Computed values

We ran PET-OMat-S (machine-learned potential) on CsMo2O6 (Fd-3m) and found that its lowest optical phonon at the zone centre (negative if imaginary) is -962.0 cm⁻¹.

We ran PBEsol on Ta2NbWRu4 (P4mm) (at 2 GPa) and found that its density of states within about 0.2 eV of the Fermi level is 0.940 states/eV per atom.

We ran SCAN on cubic perovskite BaCrO3 (Pm-3m) (remark: not the ground state) and found that its density of states within about 0.2 eV of the Fermi level is 0.706 states/eV per atom, its spin polarisation near the Fermi level is 100 % and its largest spin moment on one atom is 2.111 μB.

We ran PET-OMat-S (machine-learned potential) on Mg2CdSn2S5 (I4/mmm) and found that its shear modulus (Hill average) is 24.97 GPa, its Young's modulus (Hill average) is 64.98 GPa, its elastic constant C11 is 102.6 GPa, its elastic constant C12 is 48.90 GPa, its elastic constant C13 is 25.62 GPa and its elastic constant C33 is 89.88 GPa.